Task: estimate the HISS+SOC result for Zn5CdTe6 (P31m) (remark: doubtful: it includes the strain energy of another functional's geometry).
Answer: energy of mixing ΔE_mix (reference states: ZnTe and CdTe, both in space group P63mc) 4.586 meV per atom